DFT-PBEsol gives Be3ZnO4 (space group I-42m) a calculated smallest direct gap of 4.349 eV.
DFT-PBEsol gives LaCsS2O8 (space group P-3m1, no. 164) (remark: without LO-TO splitting) a top zone-centre optical mode of 1254 cm^-1.